DFT results

GaAlS2Se (Cm), Si substituting for Al, 1 in 6
functional: HSE06
substitution energy: 3.20 eV

Co5 Ru2, (0001)-oriented film, film thickness ~14 Å, {111}-oriented with respect to the parent cubic axes, Ir in place of the outermost Ru
functional: PBEsol
mean nearest-neighbor separation: 2.479 Å
separation of the outermost nuclei along the surface normal: 12.00 Å
nearest-neighbor distance between a substituted site and the rest of the film: 2.557 Å